{"compound": "double perovskite Sr₂AlTaO₆", "method": "PBEsol", "remark": "doubtful", "hole conductivity effective mass (directional harmonic mean) [m_e]": 1.108}
{"compound": "SnCdO₂", "space_group": "P4mm, No. 99", "method": "PBE", "hole conductivity effective mass (directional harmonic mean) [m_e]": 0.743}
{"compound": "Sc2In3AlN6", "space_group": "Pm", "system": "-1% uniaxial strain along [100]", "method": "PBEsol", "hole conductivity effective mass (directional harmonic mean) [m_e]": 0.670, "strain energy Es [meV/atom]": 1.110, "uniaxial tensile stress (negative in compression) [GPa]": -3.010}
{"compound": "cubic ScPb2TaO6", "space_group": "Fm-3m", "method": "r2SCAN", "hole conductivity effective mass (directional harmonic mean) [m_e]": 0.497}
{"compound": "SnSi₃C₄", "space_group": "P4̄3m, No. 215", "method": "PBE", "hole conductivity effective mass (directional harmonic mean) [m_e]": 0.609}
{"compound": "TaVO5", "space_group": "Cm", "system": "+4.5% uniaxial strain along [100]", "method": "PBE", "hole conductivity effective mass (directional harmonic mean) [m_e]": 2.378}
{"compound": "Sr₂ScNbO₆", "space_group": "P4/mmm, No. 123", "method": "revPBE", "remark": "doubtful", "hole conductivity effective mass (directional harmonic mean) [m_e]": 1.500}
{"compound": "HfZrO4", "space_group": "I41/a", "method": "GLLB-SC", "remark": "doubtful", "hole conductivity effective mass (directional harmonic mean) [m_e]": 1.761}
{"compound": "AuInCl₄", "space_group": "C2/m, No. 12", "system": "P = 0.5 GPa", "method": "LDA (VWN)", "remark": "doubtful", "hole conductivity effective mass (directional harmonic mean) [m_e]": 2.995}
{"compound": "AlNbO₄", "space_group": "Pbcn, No. 60", "system": "(001) biaxial strain, ε = -2.4%", "method": "PBEsol", "remark": "doubtful", "hole conductivity effective mass (directional harmonic mean) [m_e]": 1.003}
{"compound": "zinc-blende SiGe", "method": "GLLB-SC", "hole conductivity effective mass (directional harmonic mean) [m_e]": 0.152}
{"compound": "ScInSiGeO₇", "space_group": "P1, No. 1", "system": "(001) biaxial strain, ε = +2.4%", "method": "r2SCAN+D3(BJ)-ATM", "hole conductivity effective mass (directional harmonic mean) [m_e]": 2.263}
{"compound": "thortveitite-type In2Ge2O7", "space_group": "C2/m", "system": "+2.4% uniaxial strain along [001]", "method": "r2SCAN", "hole conductivity effective mass (directional harmonic mean) [m_e]": 1.478, "strain energy Es [meV/atom]": 3.363, "uniaxial tensile stress (negative in compression) [GPa]": 3.536}
{"compound": "TiSi2GeO8", "space_group": "P-1", "system": "at 16 GPa", "method": "r2SCAN", "hole conductivity effective mass (directional harmonic mean) [m_e]": 1.408}
{"compound": "GeSiO₄", "space_group": "P2₁/c, No. 14", "system": "+1% uniaxial deformation along [010]", "method": "r2SCAN", "remark": "doubtful: the differences between the cells may be largely numerical noise or rounding", "hole conductivity effective mass (directional harmonic mean) [m_e]": 1.311}
{"compound": "AlInGa4P4As2", "space_group": "Cm", "system": "+2% biaxial strain in the (100) plane", "method": "PBE+D4", "hole conductivity effective mass (directional harmonic mean) [m_e]": 0.176}
{"compound": "Li₂VBiO₆", "space_group": "R3, No. 146", "method": "PBEsol", "hole conductivity effective mass (directional harmonic mean) [m_e]": 1.572}
{"compound": "Ba3Sn2TiO9", "space_group": "P4/mmm", "system": "+1.6% biaxial strain in the (100) plane", "method": "BLYP", "hole conductivity effective mass (directional harmonic mean) [m_e]": 1.488}
{"compound": "SiGe₅N₈", "space_group": "Pm, No. 6", "system": "(010) biaxial strain, ε = +0.75%", "method": "r2SCAN", "remark": "doubtful", "hole conductivity effective mass (directional harmonic mean) [m_e]": 3.978}
{"compound": "BaTiCO", "space_group": "P3m1", "method": "LDA", "remark": "doubtful", "hole conductivity effective mass (directional harmonic mean) [m_e]": 1.817}
{"compound": "Mg₃Zn₅S₈", "space_group": "Pm, No. 6", "system": "(100) biaxial strain, ε = -2%", "method": "r2SCAN", "hole conductivity effective mass (directional harmonic mean) [m_e]": 0.545, "strain energy Es [meV/atom]": 6.440, "avg. in-plane stress (+ = tension) [GPa]": -2.421}
{"compound": "In₂TeS", "space_group": "Fdd2, No. 43", "method": "PBE", "hole conductivity effective mass (directional harmonic mean) [m_e]": 0.529, "energy relative to the Pmn21 ordering [meV/atom]": -10.76}
{"compound": "Cd₃ZnTe₂Se₂", "space_group": "Cmm2, No. 35", "system": "+1.5% uniaxial deformation along [010]", "method": "LDA", "hole conductivity effective mass (directional harmonic mean) [m_e]": 0.124, "strain energy Es [meV/atom]": 0.966, "uniaxial tensile stress (negative in compression) [GPa]": 0.769}
{"compound": "otavite (CdCO₃)", "system": "(101̄0) biaxial strain, ε = +0.75%", "method": "r2SCAN", "remark": "doubtful", "hole conductivity effective mass (directional harmonic mean) [m_e]": 1.658}